Computed values

1. SnSe2 (R-3m), sheet, 1 layer: HSE06+D3 energy of cleavage 0.20 J/m^2
2. Ca2ZnNAs (P21/m), (010) surface, 7.6 Å film: WC E_vac − E_VBM 3.36 eV
3. AsIn6N2P3 (Cm), Te substituting for As (TeAs), 1/4 substitution: DFT-HSE06 calculated energy separation between the highest filled and lowest empty states 0.000 eV
4. Ba2Bi3LiO12Sr2 (Fmmm): DFT-HSE06 (remark: doubtful) hole effective mass (harmonic mean over directions) 1.382 m₀
5. Ba2GaSn6 (Fm-3m): HSEsol calculated band-gap energy 0.00 eV
6. CsCuNaP (P21/m), Sn substituting for P (SnP), 1/8 substitution: DFT (LDA) (remark: doubtful: the moment doesn't fit the electron count, so bands are partly filled on this k-mesh) net spin magnetisation per cell 0.747 μB, largest atomic spin magnetic moment 0.341 μB
7. Al3As8Ga2In3 (Cm), neutral As-on-Al antisite (AsAl) (site 2 of 3), 48-atom cell, chemical potentials of the pure elements: DFT-PBEsol E_f 1.99 eV
8. C3Nb3Zr (R3m): r2SCAN-L mean density of states in a window of roughly ±0.4 eV centred on EF 0.553 states/eV per atom
9. (1 0 0)-oriented Al3GaLa surface (I4mm), 6.4 Å thin film: DFT-PBEsol mean density of states in a window of roughly ±0.2 eV centred on EF 0.377 states/eV per atom
10. HfPt2S10Sn2 (P3m1): DFT-HSE06 calculated largest gap near EF 1.020 eV, calculated energy separation between the highest filled and lowest empty states 1.020 eV
11. Ba5Zn4Ga (P4/mmm), (110) surface, 11.3 Å film: HSE12s (remark: doubtful: it includes the strain energy of another functional's geometry) γ_surf 0.42 J/m^2
12. IrLiSbSc (F-43m): DFT-PBEsol hole effective mass (harmonic mean over directions) 0.333 m₀, polycrystalline shear modulus in the Voigt-Reuss-Hill approximation 68.79 GPa, Hill-averaged Young's modulus 175.8 GPa, elastic tensor component C11 187.2 GPa, elastic tensor component C12 104.1 GPa
13. MoRu5TaW (Cm): DFT-r2SCAN mean density of states in a window of roughly ±0.4 eV centred on EF 0.831 states/eV per atom, polycrystalline shear modulus in the Voigt-Reuss-Hill approximation 114.7 GPa, Hill-averaged Young's modulus 304.4 GPa, highest phonon frequency at q = 0 for the cell used in the calculation 255.8 cm⁻¹, mixing enthalpy with respect to Fmm2 WMo2Ru5 and Fmm2 WTa2Ru5 -0.030 meV per atom, ν_VRH 0.328
14. Mg2MnS6Sc2, (110) slab, ~10 Å thick, indexed on the ordered crystal's axes, outermost S replaced by O: DFT-r2SCAN (remark: doubtful: the result may have an error that comes from the set-up or the analysis) largest atomic spin magnetic moment 4.211 μB
15. Au4InMgSc2, (11-20) slab, parent-cubic {110} orientation, thickness of about 12 Å, with replacement of the outermost indium by gallium: DFT-PBEsol mean density of states in a window of roughly ±0.2 eV centred on EF 0.529 states/eV per atom
16. Al2NbTa2W3 (C2): SCAN mean density of states in a window of roughly ±0.4 eV centred on EF 0.868 states/eV per atom